First-principles data

compound	symmetry	system	theory	result	lab value
FeKO4P	P-1	transition: Néel	r²SCAN+U fit to orders	Curie-Weiss temperature from energy mapping 81 K; width of the magnon spectrum from mapping the energies of magnetic orders onto a spin model 31 meV; spin-wave velocity (total-energy mapping) 2.3 km/s	-
GaH3O3	Cc	-	r²SCAN+U+rVV10	ΔH_f -1.49 eV atom⁻¹	GaH3O3 (phase not stated): formation enthalpy = -1.428 eV/atom (298 K)